Computed values

[DFT (r2SCAN)] CaPdF₄ (space group P2₁/c, no. 14): hull distance = 37 meV per atom, cohesive energy (E_coh) = 4.41 eV atom⁻¹, crystallographic density Dx = 4.54 g/cc [measured: CaPdF4 (KBrF4 type, I4/mcm): density 4.58 g/cm³ (X-ray)]
[r2SCAN+U+rVV10] CaInVCl₆ (space group P312, no. 149): hull distance = 115 meV per atom, crystallographic density Dx = 2.70 g/cc